First-principles data

According to rVV10, gallium(II) telluride (R-3m, no. 166) (+1.5% uniaxial strain along [11-20]) has a lowest optical phonon at the zone centre (negative if imaginary) of 43.91 cm⁻¹.